compound, system, theory, remark, "ω(O-H), harmonic stretch [1/cm]", O-H bond length [Å], QB(H) [e]
interstitial H in amorphous In-Mg oxide (In:Mg = 5:1), "charge +1, as a hydroxyl whose O is bonded to Mg at 2.16 Å, In at 2.20 Å, Mg at 2.21 Å, with the next O 2.05 Å from H", r2SCAN, a learned potential made the glass; this method's wavenumbers just missed their lab check, 3758, 0.964, 0.54